Simulation summary

3-fold supercell of the (10$\bar{1}$2) grain boundary in ruthenium containing a monovacancy at the compressed site
functional: r²SCAN (our DFT code, relaxing)
segregation energy per defect: -1.43 eV
boundary energy: 1.45 J/m²
excess volume: 0.189 Å

second form of the Σ = 27 (115) CSL boundary in copper with sulfur inserted in cavity no. 3
functional: r²SCAN (our DFT code, on a learned potential's structure, coarse mesh)
segregation energy per defect: -0.422 eV
boundary energy: 0.412 J/m²

Ru (10$\bar{1}$3) grain boundary with interstitial O at site 1 and substitutional S at the loose site
functional: PET-MAD (a learned potential)
segregation energy per defect: -0.958 eV
boundary energy: -0.755 J/m²
excess volume: 0.966 Å

(11$\bar{2}$3) grain boundary of Ru interstitially co-doped with O at site 1 and C at site 2
functional: PET-MAD (a learned potential)
segregation energy per defect: -1.42 eV
boundary energy: -0.0227 J/m²
excess volume: 0.532 Å

a Σ11(113) grain boundary in Ir with S in hole 1, in a 2-fold cell
functional: PET-MAD (a learned potential)
segregation energy per defect: -0.463 eV
boundary energy: 0.15 J/m²
excess volume: 1.03 Å

Σ11(113) GB in Rh with interstitial B at site 1
functional: PET-MAD (a learned potential)
segregation energy per defect: -0.725 eV
boundary energy: -0.54 J/m²
excess volume: 0.474 Å

Σ19(116) grain boundary in Cu with C at interstitial site 1 and substitutional C at the loose site
functional: r2SCAN
segregation energy per defect: -1.45 eV
boundary energy: -0.378 J/m²
excess volume: 0.603 Å
specific resistance: 0.3856 fΩ m²

Σ3(112) grain boundary in Ir with Cl at interstitial site 1
functional: r²SCAN (VASP, on a learned potential's structure, coarse mesh)
segregation energy per defect: -2.67 eV

Σ3 twist (110) grain boundary in Cu with its roomy atom taken out, in a 2-fold cell
functional: PET-MAD (a learned potential)
segregation energy per defect: -0.19 eV
boundary energy: 1.05 J/m²
excess volume: 0.292 Å

Σ3(112) twin boundary in molybdenum with oxygen occupying interstitial position 1 and sulfur replacing the host atoms at the large-volume site and the small-volume site in a 6-fold supercell
functional: PET-MAD (a learned potential, grain ang: 16, relaxed ang: 11)
segregation energy per defect: -1.03 eV
boundary energy: -0.0873 J/m²
excess volume: 0.551 Å

Σ5(310) boundary in molybdenum with C in interstice 1, O in interstice 2 and another C replacing the tightly packed host atom
functional: r2SCAN
segregation energy per defect: -1.92 eV
excess volume: 1.52 Å
specific resistance: 2.179 fΩ m²

Σ11(113) GB in Ir with interstitial Si at site 1
functional: PET-MAD (a learned potential, grain ang: 18, relaxed ang: 11)
segregation energy per defect: -0.38 eV
excess volume: 1.04 Å